When the etch step (*O)2SiF2 + CH2F2(g) → (*O)SiF3 + *OCH2F (CH2F2 breaking the Si-O back bond; once the site has reacted with 1 HF) on α-cristobalite SiO2(101) with 4.9 single silanols per nm² (1.63 nm² cell) is calculated with transition-state theory on HSE06-D3(BJ)//r2SCAN+rVV10 (remark: r2SCAN+rVV10 missed its lab check on barriers), the log10 of the reaction rate per free site in s⁻¹ from the gas phase at 1 Torr and 25 °C is -36.8, the log10 of the reaction rate per free site in s⁻¹ from the gas phase at 1 Torr and 250 °C is -20.5, the log10 of the reaction rate per free site in s⁻¹ from the gas phase at 1 Torr and 600 °C is -11.5, the log₁₀ of the surface reaction rate constant k (s⁻¹) from the adsorbed state at 25 °C is -30.7, the log₁₀ of the surface reaction rate constant k (s⁻¹) from the adsorbed state at 250 °C is -12.7 and the log₁₀ of the surface reaction rate constant k (s⁻¹) from the adsorbed state at 600 °C is -3.0.

We ran transition-state theory on rev-vdW-DF2//r2SCAN+rVV10 on the reaction Ge2H6(g) → Ge2H5* + H* (dissociative adsorption) at the two atoms of one dimer (bare Si and bare Si) on hydrogen-passivated (2×1) reconstruction of the silicon (001) surface, outside the reaction site (2.36 nm² surface cell) (remark: r2SCAN+rVV10 missed its lab check on barriers) and found that its log10 of the reaction rate per free site in s⁻¹ from the gas at 1 Torr and 400 °C is 2.6, its log10 of the reaction rate per free site in s⁻¹ from the gas at 1 Torr and 600 °C is 2.4, its log10 of the reaction rate per free site in s⁻¹ from the gas at 1 Torr and 800 °C is 2.3, its log10 of the reaction rate per free site in s⁻¹ from the gas at 1 Torr and 1000 °C is 2.2, its log10 k (s⁻¹) for barrier crossing from the adsorbed state, 400 °C is 10.6 and its log10 k (s⁻¹) for barrier crossing from the adsorbed state, 600 °C is 11.0.

We ran transition-state theory on rev-vdW-DF2//r2SCAN+rVV10 on the etch step (*Ge)2GeF2 + HF(g) → (*Ge)GeF3 + *GeH (HF breaking the Ge-Ge back bond; once the site has reacted with 1 HF) on Ge(111), with one H on each top Ge atom (1.25 nm² cell) (remark: r2SCAN+rVV10 missed its lab check on barriers) and found that its log10 of the reaction rate per free site in s⁻¹ from the gas phase at 1 Torr and 25 °C is -15.7, its log10 of the reaction rate per free site in s⁻¹ from the gas phase at 1 Torr and 250 °C is -7.8, its log10 of the reaction rate per free site in s⁻¹ from the gas phase at 1 Torr and 600 °C is -3.4, its log₁₀ of the surface reaction rate constant k (s⁻¹) from the adsorbed state at 25 °C is -12.0, its log₁₀ of the surface reaction rate constant k (s⁻¹) from the adsorbed state at 250 °C is -1.6 and its log₁₀ of the surface reaction rate constant k (s⁻¹) from the adsorbed state at 600 °C is 3.9.

When the etch step (*Ge)SiF3 + HF(g) → *GeH + SiF4(g) (HF breaking the last Si-Ge back bond; once the site has reacted with 2 HF) on Si0.5Ge0.5(100)-(2×1), with one H on each dimer atom (starting geometry around one Si atom: Si-F bonds of 1.58, 1.59 and 1.59 Å, Si-Ge bond of 2.37 Å, in a cell of 1.22 nm²) is calculated with transition-state theory on ωB97M-V//r2SCAN+rVV10 (remark: r2SCAN+rVV10 missed its lab check on barriers; one random arrangement of the alloy), the log10 of the reaction rate per free site (s⁻¹) from the gas at 1 Torr and 25 °C is -19.5, the log10 of the reaction rate per free site (s⁻¹) from the gas at 1 Torr and 250 °C is -10.1, the log10 of the reaction rate per free site (s⁻¹) from the gas at 1 Torr and 600 °C is -4.9, the log10 k (k in s⁻¹) at 25 °C, starting from the adsorbed state is -13.9 and the log10 k (k in s⁻¹) at 250 °C, starting from the adsorbed state is -2.9.

We ran transition-state theory on RPBE//r2SCAN+rVV10 on the etch step (*N)SiF3 + H2O(g) → *NH + SiF3(OH)(g) (H2O breaking the last Si-N back bond; once the site has reacted with 2 HF; the site also has a dative bond to *NH2) on a-Si3N4 with 4.3 NH2/nm² and 4.3 NH/nm² (Si site with initial bond lengths Si–F 1.61, 1.61 and 1.63 Å, Si–N 1.73 and 2.15 Å, cleavage of the 1.73 Å bond, 1.16 nm² surface cell) (remark: r2SCAN+rVV10 missed its lab check on barriers; its edge-sharing tetrahedra may be unusually reactive; one patch of a glass that a learned potential made; one site of one small amorphous model; the surface is metastable, as it has a lower form) and found that its log10 of the reaction rate per free site in s⁻¹ from the gas phase at 1 Torr and 25 °C is -20.8, its log10 of the reaction rate per free site in s⁻¹ from the gas phase at 1 Torr and 250 °C is -11.4 and its log10 of the reaction rate per free site in s⁻¹ from the gas phase at 1 Torr and 600 °C is -6.2.